First-principles data

Formula	Space group	Functional	Formation energy [eV/atom]
Li$_{4}$Sc$_{3}$Mn$_{3}$O$_{12}$	F222, no. 22	PBE+U	-2.70
ordered Hf$_{0.75}$Ti$_{0.25}$O$_{2}$	P4/mmm, no. 123	DFT-PBE	-3.19
Fe$_{5}$Rh$_{4}$Cu	P4/m, no. 83	DFT-PBE	0.00
Bi$_{3}$N$_{5}$	Imm2, no. 44	PET-OMat-S (machine-learned potential)	1.27